According to PBEsol, La<sub>2</sub>ScAlO<sub>6</sub> [P4/mmm] (under an applied pressure of 5 GPa) has a softest optical mode frequency at q = 0 (negative if unstable) of -136.5 cm^-1.

According to SevenNet-0 (machine-learned potential), NaLaZr<sub>2</sub>O<sub>6</sub> [Imm2] (+3.6% equibiaxial strain in (001), other strain components zero) has a softest optical mode frequency at q = 0 (negative if unstable) of -63.58 cm^-1.